Calculated properties

Within r2SCAN+rVV10, an orthorhombic Sr3As4 (010)/cubic Si (100) stack is found to have a work of separation per unit area of 1.29 J/m^2, a minimum distance across the interface d_min of 2.37 Å and an interfacial dipole of -1.59 eV.

rhombohedral NiTiO3 (10-14) covered by tetragonal Ba2HfS4 (001), fit 2 was studied in r2SCAN+rVV10 with HSE06 band edges, where its valence band offset ΔEv (positive if lower in the substrate) equals 1.43 eV and its conduction band offset ΔEc (positive if lower in the substrate) equals -1.11 eV.

Within r2SCAN+rVV10, a cubic Xe (100)/orthorhombic Ba2ZnAs2 (010) stack is found to have a work of separation per unit area of 0.159 J/m^2, a minimum distance across the interface d_min of 3.82 Å and an interfacial dipole of -0.300 eV.

P-3m1 Ni2In3(0001) on F-43m InAs(111)A was studied in r2SCAN+rVV10, where its minimum distance across the interface d_min equals 2.23 Å and its interfacial dipole equals -0.566 eV.

NiAl(110) on HfO2(111) (baddeleyite structure) was studied in r2SCAN+rVV10 with HSE06 band edges, where its Schottky barrier Φn equals 1.67 eV.

orthorhombic AlGaN2 (110) [wurtzite (10-10)] covered by trigonal AgScSe2 (10-10) was studied in r2SCAN+rVV10 with HSE06 band edges, where its valence band offset ΔEv (positive if lower in the substrate) equals 1.89 eV and its conduction band offset ΔEc (positive if lower in the substrate) equals -1.15 eV.

Within r2SCAN+rVV10, R-3m BaTiF6(01-12) on P2/c MgWO4(110) is found to have a work of separation per unit area of 1.27 J/m^2, a minimum distance across the interface d_min of 2.02 Å and an interfacial dipole of -1.33 eV.

Within r2SCAN+rVV10, a cubic YH2 (110)/orthorhombic PtSi (101) stack is found to have a work of separation per unit area of 2.10 J/m^2, a minimum distance across the interface d_min of 1.70 Å and a junction contact potential of -3.30 eV.

Within r2SCAN+rVV10, Na (110) on top of ε-TaN-structured TaN (11−20) is found to have an interface separation energy of 1.17 J/m^2, a work of adhesion (lesser of the work of separation and twice the metal surface energy) of 0.526 J/m^2, an equilibrium wetting angle θeq of 0 deg and an interfacial separation of 2.23 Å.

Within r2SCAN+rVV10, an orthorhombic LaYO3 (100)/cubic Cs2TeCl6 (110) stack is found to have a work of separation per unit area of 0.805 J/m^2, a minimum distance across the interface d_min of 1.86 Å and an interfacial dipole of -0.416 eV.

a triclinic CaGe2O5 (010)/tetragonal CuGaSe2 (101) stack was studied in r2SCAN+rVV10, where its work of separation per unit area equals 0.585 J/m^2, its minimum distance across the interface d_min equals 1.89 Å and its interfacial dipole equals -0.850 eV.

Within r2SCAN+rVV10, I4/mmm Th2N2Te(103) on Fm-3m NaBr(110) is found to have a work of separation per unit area of 0.574 J/m^2, a minimum distance across the interface d_min of 2.42 Å and an interfacial dipole of 0.616 eV.

monoclinic CuNbO3 (021) covered by PbFCl-type BaHCl (101) was studied in r2SCAN+rVV10 with HSE06 band edges, where its valence band offset ΔEv (positive if lower in the substrate) equals -0.734 eV and its conduction band offset ΔEc (positive if lower in the substrate) equals 1.46 eV.

a cubic ZnGa2O4 (100)/tetragonal Ba2PbO4 (001) stack was studied in r2SCAN+rVV10, where its work of separation per unit area equals 1.62 J/m^2, its minimum distance across the interface d_min equals 1.81 Å and its interfacial dipole equals 2.44 eV.

Fm-3m Ir(111) on P21/m Nb2Se3(10-1) was studied in r2SCAN+rVV10, where its work of separation per unit area equals 1.62 J/m^2, its minimum distance across the interface d_min equals 2.45 Å and its junction contact potential equals 0.797 eV.

the cubic V3Si (100)/orthorhombic SrSi6N8 (100) contact was studied in r2SCAN+rVV10 with HSE06 band edges (remark: this method failed a lab check: a barrier's change between two metals on one substrate), where its Schottky barrier Φn equals 1.85 eV and its Schottky barrier Φp equals 2.59 eV.

Within r2SCAN+rVV10, C2/m NbAs2(20-1) on P63/mmc Zr(10-10) is found to have a work of separation per unit area of 3.67 J/m^2, a minimum distance across the interface d_min of 2.57 Å and a junction contact potential of 1.26 eV.

a cubic MgAg (111)/tetragonal LaOF (101) stack was studied in r2SCAN+rVV10 (remark: this method failed a lab check: work of separation), where its work of separation per unit area equals 0.903 J/m^2.

Within r2SCAN+rVV10, a bcc Mo (110)/tetragonal Si3Ge (112) [diamond structure (110)] stack is found to have a minimum distance across the interface d_min of 2.42 Å and an interfacial dipole of -0.0812 eV.

a hexagonal BaNiO3 (11-20)/tetragonal Ba2ZrO4 (001) stack was studied in r2SCAN+rVV10, where its work of separation per unit area equals 0.738 J/m^2, its minimum distance across the interface d_min equals 2.44 Å and its interfacial dipole equals 1.05 eV.

β-ZrMo2O8 (001) covered by cubic LiBr (100) was studied in r2SCAN+rVV10 with HSE06 band edges, where its valence band offset ΔEv (positive if lower in the substrate) equals 1.64 eV and its conduction band offset ΔEc (positive if lower in the substrate) equals 3.45 eV.

R-3m YOF(0001) on Cmce P(010) was studied in r2SCAN+rVV10, where its work of separation per unit area equals 0.291 J/m^2, its minimum distance across the interface d_min equals 3.00 Å and its interfacial dipole equals -0.0837 eV.

P4/nmm Ba2OTe(001) on Fm-3m SrO(100) was studied in r2SCAN+rVV10 with HSE06 band edges, where its valence band offset ΔEv (positive if lower in the substrate) equals 0.995 eV and its conduction band offset ΔEc (positive if lower in the substrate) equals -1.36 eV.

a hexagonal Tb (10-10)/SiO2 (110) (I-42d) stack was studied in r2SCAN+rVV10, where its minimum distance across the interface d_min equals 2.20 Å.

Pnnm OsP2(101) on P4/nmm LaOF(100), fit 2 was studied in r2SCAN+rVV10, where its work of separation per unit area equals 1.09 J/m^2, its minimum distance across the interface d_min equals 1.64 Å and its interfacial dipole equals 2.41 eV.

orthorhombic Ag2SO4 (011) covered by double perovskite Ca3WO6 (10-1) was studied in r2SCAN+rVV10 with HSE06 band edges, where its valence band offset ΔEv (positive if lower in the substrate) equals 0.330 eV and its conduction band offset ΔEc (positive if lower in the substrate) equals 1.79 eV.

Fddd TiSi2(010) on Fd-3m C(100) was studied in r2SCAN+rVV10 with HSE06 band edges (remark: this method failed a lab check: a barrier's change between two metals on one substrate), where its Schottky barrier Φn equals 4.19 eV and its Schottky barrier Φp equals 1.12 eV.

orthorhombic BaBr2 (101) covered by orthorhombic InS (010) was studied in r2SCAN+rVV10 with HSE06 band edges, where its valence band offset ΔEv (positive if lower in the substrate) equals 0.875 eV and its conduction band offset ΔEc (positive if lower in the substrate) equals -2.43 eV.

Within r2SCAN+rVV10 with HSE06 band edges, cubic NaCl (100) covered by anti-Ruddlesden-Popper Ca4P2O (001) is found to have a valence band offset ΔEv (positive if lower in the substrate) of 4.33 eV and a conduction band offset ΔEc (positive if lower in the substrate) of -0.318 eV.

Within r2SCAN+rVV10 with HSE06 band edges, P4/mmm SrNb4O6(001) on R-3m Bi2Se3(0001) (remark: this method failed a lab check: a barrier's change between two metals on one substrate) is found to have a Schottky barrier Φp of 1.49 eV.

a tetragonal CuBSe2 (110)/rhombohedral MgTiO3 (10-14) stack was studied in r2SCAN+rVV10, where its work of separation per unit area equals 0.893 J/m^2, its minimum distance across the interface d_min equals 1.34 Å and its interfacial dipole equals 0.450 eV.

a bcc Li (110)/cubic ScAl3 (111) stack was studied in r2SCAN+rVV10, where its work of separation per unit area equals 1.65 J/m^2, its minimum distance across the interface d_min equals 2.71 Å and its junction contact potential equals -1.12 eV.